La3Co2Sn7 in P2/m, monoclinic, Pt_{Co} center, 1-in-4 replacement
functional: GGA-PBEsol
electronic DOS in a window of about ±0.4 eV centered on the Fermi energy: 0.592 states/eV per atom